Simulation summary

- SiCl adlayer on the Ni/Si-terminated NiSi(111) surface, in-plane cell area 1.16 nm²: rev-vdW-DF2 (remark: the surface itself rearranges) work function (5.2 per nm²) 5.31 eV, mean Bader charge per adsorbate (5.2 per nm²) 0.01 e
- W lattice-matched in-plane to an Pt(111) substrate, 3 ML coverage: r2SCAN+rVV10 (remark: the slab's magnetism may be an artefact) work function 5.36 eV, shortest distance from the first layer to substrate Pt 2.69 Å, Bader charge per atom of the first layer 0.41 e, magnitude of the top layer's Hirshfeld spin moment per atom 0.00 μB, top layer's d-band centre relative to the Fermi level 0.20 eV
- one Hf atom on freestanding graphene with a single C vacancy surrounded by 3 substitutional N atoms in place of its rim atoms, as-landed position, N_sheet = 71 with PBC: r2SCAN+rVV10 work function (on the atom's side) 3.95 eV
- atomic B adlayer on Ru(10-15), in-plane cell area 1.35 nm²: rev-vdW-DF2 (remark: the surface itself rearranges) work function (5.9 per nm²) 5.07 eV, mean Bader charge per adsorbate (5.9 per nm²) -0.10 e, work function (8.9 per nm²) 5.22 eV, mean Bader charge per adsorbate (8.9 per nm²) -0.11 e, work function (11.8 per nm²) 5.26 eV, mean Bader charge per adsorbate (11.8 per nm²) -0.10 e
- copper film strained to the in-plane lattice constant of fcc Co(100), overlayer coverage Θ = 1 monolayer: r2SCAN+rVV10 work function 4.76 eV, shortest distance from the first layer to substrate Co 2.50 Å, Bader charge per atom of the first layer -0.07 e, magnitude of the top layer's Hirshfeld spin moment per atom 0.03 μB, top layer's d-band centre relative to the Fermi level -2.50 eV
- an adlayer of atomic Ti on Si-terminated C49-TiSi2(021) (axes a < c < b), 1.36 nm² cell: rev-vdW-DF2 work function (0.7 per nm²) 4.55 eV, mean Bader charge per adsorbate (0.7 per nm²) 0.95 e, work function (3.7 per nm²) 3.71 eV, mean Bader charge per adsorbate (3.7 per nm²) 0.88 e, work function (18.4 per nm²) 3.55 eV, mean Bader charge per adsorbate (18.4 per nm²) 0.34 e
- O-adsorbed TiN(100) (θ = 22.4 O/nm², initially adsorbate-free surface), surface area of 0.71 nm² per cell: RPBE//r2SCAN+rVV10 (remark: a rebuilt layer, which a real surface needn't reach; the slab may be too thin) work function 4.74 eV, change in work function from the unmodified surface 2.11 eV
- Ni(111) slab with a CH adsorbate layer, in-plane cell area 0.85 nm²: rev-vdW-DF2 work function (9.4 per nm²) 4.04 eV, mean Bader charge per adsorbate (9.4 per nm²) -0.38 e, work function (10.6 per nm²) 3.92 eV, mean Bader charge per adsorbate (10.6 per nm²) -0.36 e, work function (11.8 per nm²) 3.81 eV, mean Bader charge per adsorbate (11.8 per nm²) -0.35 e